Calculated properties

HSE06 on r2SCAN geometries run on InGaZnO4 in a low-density amorphous state at 5.24 g/cm³, O atom (bonded to 1 Ga and 2 Zn at 1.84 to 1.93 Å), undefected host, quenched structure no. 2 (remark: such values missed their lab check; a learned potential made the glass) finished: C_Q (e²qQ/h) of ¹⁷O = 4.25 MHz
r²SCAN run on hydrogen interstitial (H_i) in a-In-Ga-Zn-O with In:Ga:Zn = 2:1:2, 161-atom supercell, sample 4 (remark: a learned potential made the glass; the activation energy is too high, to judge by measurements; corrected for the glass's own relaxation) finished: Em (long-range, from the deepest site), q = +1 = 1.32 eV
transition-state theory on optB88-vdW//r2SCAN+rVV10 run on a-SiO2 slab with 4.1 surface OH per nm², reaction O-H* + butanal → O-(butanal·H)*, 1.45 nm² surface unit cell, gas-phase pressure of 10 Pa (remark: r2SCAN+rVV10 missed its lab check on sticking probabilities; one patch of a glass that a learned potential made; the slab has a lower form) finished: kB T² d ln k/dT for the reaction from the adsorbed state at 250 °C = 1.18 eV, log10 of the forward rate constant from the adsorbed state (s⁻¹) at 250 °C = 1.0, base-10 logarithm of the reverse rate coefficient in s⁻¹ at 250 °C = 7.6, log10 of the site-normalised forward rate (s⁻¹) at 250 °C, reverse step neglected = -0.5
PBE0-D3(BJ) run on gaseous TiCl3(dmp), dmp: 3-dimethylaminopropyl finished: dipole moment = 6.15 D, E(HOMO) = -7.63 eV, computed HOMO–LUMO gap = 5.05 eV, ZPE correction to the electronic energy = 454.6 kJ/mol, standard molar entropy at 298 K = 480 J/(mol K), calculated harmonic wavenumber of the strongest IR absorption band = 428 1/cm
r2SCAN-D4//PBE0-D3(BJ) run on the gas-phase reaction WCl5 + NH3 → WCl4(NH2) + HCl (remark: not checked against measurements; spin-orbit coupling is treated only roughly; the barrier from the reactants' complex may be much higher) finished: apparent enthalpy barrier of the single step at 298 K, relative to infinitely separated reactants = 10.0 kJ/mol
RPBE run on single Nb adatom on the Mo(110) surface (remark: the same calculation in r2SCAN+rVV10 missed its lab check on metal adatoms) finished: ΔE_ads from the free atom (negative = exothermic) = -5.667 eV
one-shot HSE06 on r2SCAN+rVV10 orbitals and geometries run on free-standing (101) slab of polar orthorhombic (Pca21) Hf0.5Zr0.5O2 with 8 cation layers, polar direction c, Hf/Zr/Hf/Zr plane sequence, per 37 Å² cell the positive face gains 1 Cl⁻ and the negative face an equal number of H⁺ (remark: this method missed its lab check; sensitive to the arrangement of H; the k-mesh can miss a band edge) finished: ionisation potential from the bulk valence band maximum at the positively polarised face = 8.19 eV, bulk-referenced ionization potential of the negatively polarized surface = 6.84 eV
r²SCAN run on amorphous In-Ga-Zn-O (In:Ga:Zn = 3:1:2), O atom (bonded to 4 In; 3.48 Å from the defect) at interstitial H (charge +1; as a hydroxyl; nearest metals Zn at 2.3 Å, Zn at 2.4 Å, In at 2.6 Å, In at 2.6 Å and In at 2.8 Å) (remark: such values missed their lab check; a learned potential made the glass) finished: C_Q (e²qQ/h) of ¹⁷O = 2.43 MHz, electric field gradient asymmetry parameter = 0.29
DLPNO-CCSD(T)/CBS//B3LYP-D4 plus ωB97M-V/SMD solvation run on the aqueous reaction H2O + Si(OH)3(N(SiH3)2) → Si(OH)4 + SiH3(NHSiH3), undissociated molecules at 1 mol/L in pure water, no explicit solvent (remark: checked against only a few measurements) finished: G(products) − G(reactants) at 25 °C = -39.4 kJ/mol
r2SCAN+rVV10 run on a 3-atom Cu cluster on a free monolayer of MoS2, with one top S in 16 missing, lowest form found, unreacted with the surface (remark: this method missed its lab check; each separated part has a vacancy of its own) finished: cluster binding energy per atom vs. separated adatoms on the surface (positive = bound) = -0.29 eV, adatom detachment energy (one atom, final state an isolated adatom) = -0.10 eV
DD-PBE0 run on oxygen interstitial (O_i) in a-In-Ga-Zn-O with In:Ga:Zn = 2:3:1, at a site where it rests at charge 0 as a peroxide ion, with O bonded to Ga at 2.06 Å, Ga at 2.24 Å, In at 2.28 Å, and O bonded to In at 2.19 Å, In at 2.45 Å, Fermi level at the conduction band minimum, against ½O2 (remark: a learned potential made the glass; not checked against measurements, and a related check on crystals missed; one site in one model) finished: formation energy of the defect in the 0 charge state = 0.29 eV, formation energy of the defect in the -2 charge state = -1.92 eV
RPBE ΔSCF on r2SCAN+rVV10 geometries run on clean NiAl(110) surface, surface Ni atom (bonded to H, 6 Al and 4 Ni; 0.2 Å below the adsorbate-free surface's top heavy atom; one of 2 alike) beside reacted AsH3 (split into AsH (on Al and Ni) and 2 × H (on Ni)), areal coverage of 1.08 per square nanometer (remark: its lab check passed, but had no case like this; other products may be lower) finished: Ni 2p3/2 binding energy (referenced to the Fermi level, calibrated to one measured line) = 852.73 eV, binding energy offset of the nickel 2p3/2 photoemission peak from the substrate's own peak = -0.14 eV
rev-vdW-DF2 run on adlayer of acac on Sc/Si-terminated ScSi(010) (axes c < a < b), 1.6 nm² cell, acac: acetylacetonate (remark: not checked against measurements; the program warned about an electronic state) finished: mean formation energy per adsorbate at 3.8 per nm², referenced to CH4(g), H2O(g) and H2(g) = 2.59 eV
r²SCAN run on amorphous In-Ga-Zn oxide (In:Ga:Zn = 5:1:3), O atom (bonded to 3 In and 1 Zn; 2.86 Å from the defect) at an O vacancy (charge +2; the missing O was bonded to 3 In and 1 Zn; nearest metals Zn at 2.1 Å, In at 2.5 Å, In at 2.8 Å, In at 2.9 Å and Zn at 3.2 Å) (remark: such values missed their lab check; a learned potential made the glass; includes a lasting rearrangement of the glass) finished: C_Q (e²qQ/h) of ¹⁷O = 1.19 MHz, electric field gradient asymmetry parameter = 0.66
HSE06 on r2SCAN geometries run on a-InZnO (In:Zn = 1:3), O atom (bonded to 2 In and 2 Zn at 1.98 to 2.30 Å), undefected host, quenched structure no. 3 (remark: such values missed their lab check; a learned potential made the glass) finished: C_Q (e²qQ/h) of ¹⁷O = -2.74 MHz
r2SCAN+rVV10 run on bare Si(100), with buckled dimers (p(2×2)), etch step (*Si)2(*SiI)SiI → the surface without it + SiI2(g) (SiI2 leaving, with its neighbour's I; once the site has reacted with 1 I2), 1.18 nm² cell (remark: not checked against measurements; for the first to leave a perfect terrace; it's only for a move to another site) finished: reaction energy to the adsorbed products, before desorption = 2.78 eV
scalar-relativistic MP2 run on Na + Ag system (two neutral atoms in free space), lowest-energy electronic solution found, vs. two non-interacting atoms (remark: not checked against measurements) finished: potential energy of interaction with the atoms 0.2 Å apart = 9487.7 eV, potential energy of interaction with the atoms 0.25 Å apart = 5827.0 eV, potential energy of interaction with the atoms 0.3 Å apart = 3819.0 eV, potential energy of interaction with the atoms 0.35 Å apart = 2650.6 eV, potential energy of interaction with the atoms 0.4 Å apart = 1908.5 eV, potential energy of interaction with the atoms 0.45 Å apart = 1383.2 eV
ωB97M-V/SMD//B3LYP-D4 with no outer waters run on aqueous conversion of [Cu(C5H7O2)(OH)]⁻ (T-shaped, singlet, ligand bound by 2 carbonyl O) to [Cu(C5H7O2)(OH)]⁻ (linear, singlet, ligand bound by 1 carbonyl O), ligand, in any protonation state: acetylacetonate (remark: not checked against measurements) finished: ΔG°(25 °C) = 3.0 kJ/mol
r2SCAN+rVV10//rev-vdW-DF2 run on the reaction NH3* → NH2* + H* on Ru(0001) precovered with 1.3 (EtCp) per nm², 1.59 nm² cell (remark: the same calculation in rev-vdW-DF2 missed its lab check on clean surfaces' barriers; the clean surface's cell may differ in width) finished: change in apparent activation energy relative to the clean surface, both measured from the gas phase = 0.28 eV
RPBE on rescaled r2SCAN geometries run on Rh [Fm-3m], free-standing (110) nanofilm (thickness 1.75 nm), 13-layer slab at 300 K, current in the [1-10] direction (remark: not checked against measurements; functionals differ widely on its moments) finished: ballistic conductance per unit width at E − EF = -0.2 eV = 36.7 G₀/nm, ballistic conductance per unit width at E − EF = -0.1 eV = 38.3 G₀/nm, ballistic conductance per unit width at E − EF = +0.1 eV = 38.0 G₀/nm, ballistic conductance per unit width at E − EF = +0.2 eV = 41.7 G₀/nm
r²SCAN run on interstitial O in amorphous Ga-Zn oxide (Ga:Zn = 5:1), charge 0, as a peroxide ion, with O bonded to Zn at 2.05 Å, Ga at 2.11 Å, Ga at 2.34 Å, and O bonded to Ga at 1.83 Å (remark: a learned potential made the glass) finished: O–O bond distance = 1.465 Å, harmonic frequency of the defect's highest localized mode with the host clamped = 943 1/cm, average net Bader charge on that O = -0.71 e
GGA-PBEsol run on AlN (wurtzite), Si content 6.25% of cation sites, compensating cation vacancies 2.08% of cation sites, (0001) film, εxx = εyy = -3%, single SQS cell (Al44Si3N48) (remark: the same calculation in r2SCAN+rVV10 missed its lab check) finished: high-frequency dielectric constant perpendicular to the c axis = 4.50, electronic dielectric constant along [0001] = 4.80
PBEsol on r2SCAN+rVV10 geometries run on perovskite CaTiO3 with 3 Sn for Ti in 8 formula units, one quasi-random cell, stress-free, space group P1, pseudocubic axes a ≤ b ≤ c (remark: not checked against measurements) finished: average Born effective charge of Ti along the a axis = 6.46 e, average Born effective charge of Ti along the b axis = 6.39 e, mean Z*cc(Ti) = 5.86 e, average Born effective charge of O along the a axis = -2.70 e, average Born effective charge of O along the b axis = -2.71 e, mean Z*cc(O) = -2.68 e
transition-state theory on ωB97M-V//r2SCAN+rVV10 run on amorphous Ta2O5 with 4.7 OH per nm², reaction O-H* + Ru(PhEt)(Et-chd) → O-Ru(PhEt)(Et-chd·H)* (Ru(PhEt)(Et-chd) = (1-ethyl-1,4-cyclohexadiene)(ethylbenzene)ruthenium), 1.27 nm² cell, gas at 10 Pa (remark: r2SCAN+rVV10 missed its lab check on sticking probabilities; a lower path may exist; a structure isn't fully relaxed; one patch of a glass that a learned potential made; the path runs on past a lower product; the slab has a lower form; with estimated vibrations) finished: base-10 logarithm of the reverse rate coefficient in s⁻¹ at 250 °C = 11.5
r²SCAN run on CoSi2 [Fm-3m], CaF2-type, uniaxial tensile stress along [111] superimposed on a fixed hydrostatic pressure of 8 GPa, other stresses relaxed, stress and strain measured from the pressurized state (remark: the structure may change to another form before the highest stress; past the first instability in r2SCAN) finished: min. Si-Si distance at max. stress (neighbors defined at zero strain) = 2.48 Å, longest Si–Si bond length at peak stress (bonds as defined in the unstrained crystal) = 3.22 Å, shortest Co–Si bond length at peak stress among bonds present in the unstrained crystal = 2.35 Å, length of the longest original Co–Si bond at the stress maximum = 2.75 Å
r2SCAN-D4//PBE0-D3(BJ) run on the gas-phase reaction SiH3(iPr) → SiH4 + propene (remark: not checked against measurements) finished: reaction enthalpy at 298 K = 111.2 kJ/mol
HSE run on cassiterite (SnO2), oxygen-site carbon, charge -1, spin 1/2, about C2v symmetry, nucleus: C with 3 Sn at 2.06 to 2.08 Å, part of the defect and with the most spin finished: ¹³C hyperfine A-tensor eigenvalue closest to zero = 15.4 MHz, A(¹³C) principal value (second largest in magnitude) = 16.5 MHz, A(¹³C) principal value (largest in magnitude) = 231 MHz, core polarisation term of the ¹³C isotropic HFCC = -85.6 MHz
r²SCAN run on ZB InP, indium-site scandium, neutral charge state finished: on-site IFC of Sc (isotropic) = 9.6 eV/Å²
PBEsol ΔSCF on HSE06 geometries run on SiO2 on Si(001) (model 3), O atom (bonded to 2 Si at 1.60 Å with an angle of 162°; 3.2 Å from the defect's centre; 2.2 Å into the amorphous SiO2 from the interface) at a Si dangling bond (backed by three Si) with added F (charge 0; 0.1 Å into the Si from the interface) in a stack (remark: atoms' shifts narrowly missed their lab check; one small model of the interface) finished: ΔBE(O 1s) vs. the interior mean of defect-free amorphous SiO2 = -0.18 eV, O 1s ΔBE (initial-state part, ref. mean BE inside a-SiO2 without the defect) = -0.03 eV, final-state contribution to the O 1s core-level shift relative to the mean line inside defect-free amorphous SiO2 = -0.15 eV
PBE0-D3(BJ) on r2SCAN+rVV10 geometries run on amorphous-phase Si2N2O, one H2O molecule, most stable site in a single supercell, center 3.14 Å from the nearest unperturbed host atom, shortest guest–host distance d(H–N) = 2.48 Å (remark: not checked against measurements; a learned potential made the glass; for the intact gas, which may also react with the glass) finished: dissolution energy (referenced to the free gas, negative if favorable) = -0.56 eV
r2SCAN + Landauer transport run on the Σ67 (337)[1-10] symmetric tilt grain boundary in fcc Cu (remark: this method missed its lab check; a lower structure may exist; may depend on the cell's size; the boundary changed form in its last relaxation) finished: area-specific resistance = 0.0928 fΩ m², mean reflection coefficient for electrons = 9.50 %, Landauer–Büttiker conductance per unit area = 1.024 ×10¹⁵ S/m²
r²SCAN run on extra O atom at an interstitial site near the amorphous SiO2/amorphous InGaZnO4 interface, 0.4 Å into the amorphous InGaZnO4 from interface 2, bonded to 1 O + 1 Si at charge +1, bonded to 1 Si + 1 Zn at charge -2 (remark: one site in one model; shallow levels aren't counted; the defect moves or rebonds away from this site) finished: lowest-formation-energy charge state with the Fermi level at the valence band edge of amorphous InGaZnO4 = 0.00 e, q(EF = E_CBM), a-InGaZnO4 = -2 e